DFT results

Formula  Space group  System  Method  Remark  Result
tetragonal GeO2  -  interstitial Na, in the lowest-lying minimum on its diffusion path  DFT (r2SCAN)  not checked against measurements  relaxation volume for q = +1, EF at the VBM 13.2 Å3; relaxation volume for q = +1, EF at the CBM 21.4 Å3
InGaZnO4  No. 10  Zn on the In site, ordered cation sublattice, most stable configuration taken separately for each charge state  hybrid DFT (HSE06)  not checked against measurements  Ω_rel at q = 0 -4.6 Å3